With GGA-PBEsol, we obtain for a neutral C vacancy in Nb2WCN2 (P3m1) (24-atom cell) a DOS within ~0.4 eV of E_F of 0.358 states/eV per atom. Calculations on GePbCSn (R3m) with r²SCAN yield a DOS within ~0.4 eV of E_F of 0.203 states/eV per atom. Calculations on the V_S× defect in trigonal Sn₂SSe₂Te (P3m1, trigonal) (24-atom cell) with revPBE+D3(BJ) yield a DOS within ~0.4 eV of E_F of 0.233 states/eV per atom. Calculations on the P_Se defect in trigonal Pt₂S₂SeTe (P3m1, trigonal) (1 in 4) with r2SCAN+rVV10 yield a DOS within ~0.4 eV of E_F of 0.200 states/eV per atom. With GGA-PBE, we obtain for the Ta_Nb defect in cubic Nb₆AlIn (Pm3̄, cubic) (4.17% Ta) a DOS within ~0.4 eV of E_F of 1.255 states/eV per atom. Calculations on monoclinic HfNbZr₄Ti₂Si₈ (Pm, monoclinic) with PW91 yield a DOS within ~0.4 eV of E_F of 0.378 states/eV per atom. With optB88-vdW, we obtain for Ta substituting for Ti in Ti2CuZnSi4 (P-4m2) (25% Ta) a DOS within ~0.4 eV of E_F of 0.230 states/eV per atom. With LAK, we obtain for Al substituting for Si (site 3 of 4) in TiPdNi2Si4 (Pm) (25% Al) a DOS within ~0.4 eV of E_F of 0.554 states/eV per atom. Calculations on the S_Br defect in tetragonal CuBrI (P4̄m2, tetragonal) (1 in 8) with GGA-PBE yield a DOS within ~0.4 eV of E_F of 0.962 states/eV per atom. With GGA-PBEsol, we obtain for cubic Au (Fm3̄m, cubic) a DOS within ~0.4 eV of E_F of 0.304 states/eV per atom, a free-carrier plasma energy averaged over all directions of 8.938 eV and a ρ_0λ averaged over transport directions of 8.356 10⁻¹⁶ Ω m². When it is measured, the plasma energy is 8.7 eV. With r²SCAN, we obtain for V2AlC MAX phase (P63/mmc) a DOS within ~0.4 eV of E_F of 0.534 states/eV per atom. Calculations on the Cd_In defect in Cu3Au-type Pt₃In (1 in 8) with GGA-PBEsol yield a DOS within ~0.4 eV of E_F of 0.687 states/eV per atom.